Simulation summary

DFT-HSE06 gives the (10-10) surface plane of C14 Laves phase KAg2 (14.9 Å thick film) a calculated band gap of 0.00 eV.

DFT-PBEsol gives Mg2Hg4S2TeSe3 (space group P1) (remark: doubtful: the gap is so narrow that the bands may be crossed or inverted) a calculated band gap of 0.11 eV.

DFT-HSE06 gives orthorhombic MgZn3SeTe3 (space group No. 25) a calculated band gap of 2.32 eV.

DFT-HSE06 predicts that Cu2AlS3 (space group Cm) has a calculated band gap of 0.00 eV.

HISS predicts that TiNbMo2N4 (space group P-6m2) has a calculated band gap of 0.00 eV.

DFT-r2SCAN predicts that the (110) surface of RuRh3 (space group P4/mmm) (5.7 Å film) has a calculated band gap of 0.00 eV.

DFT-HSE06 predicts that the (10-11) surface plane of rhombohedral Ti2Pd2Sn (space group No. 166) (3.7 Å thick film) has a calculated band gap of 0.00 eV.

HISS predicts that tetragonal AgAl3 (space group No. 129) has a calculated band gap of 0.00 eV.

rVV10 predicts that rhombohedral Zn2In2S5 (space group No. 160) has a calculated band gap of 0.00 eV. When Zn2In2S5 (R3m) is measured, the band gap is 2.62 eV (IIIa, 300 K, direct, E perpendicular to c, reflection).

DFT-HSE06 gives the (111) surface plane of cubic Mg2Sc6N (space group No. 225) (20.9 Å thick film) a calculated band gap of 0.00 eV.

DFT-HSE06 predicts that the (100) surface plane of tetragonal TiCuSb (space group No. 139) (11.6 Å thick film) has a calculated band gap of 0.00 eV.

DFT-PBEsol predicts that a (110) surface slab of BaY2Ag3 (film thickness ~8 Å, plane indexed on the ordered lattice) has a calculated band gap of 0.00 eV.